formula	system	functional	remark	result
N on As's site with added H near the interface of Al2O3 on As-terminated In0.5Ga0.5As(001)	3.8 Å into the In0.5Ga0.5As from interface 1, the upper As-terminated (001) face of In0.5Ga0.5As against Al2O3	TASK	one site in one model; includes a wider rearrangement of the stack; the same calculation in HSE06 missed its lab check	ε(+1/-1) − E_VBM, In0.5Ga0.5As 0.68 eV
In_P near the interface of pseudomorphic In0.5Ga0.5As on InP(001)	depth 2.1 Å in InP from interface 1, 4 In nearest neighbours	TASK	one site in one model; the same calculation in HSE06 missed its lab check	ε(+1/0) − E_VBM, In0.5Ga0.5As 0.05 eV; ε(0/-1) − E_VBM, In0.5Ga0.5As 0.40 eV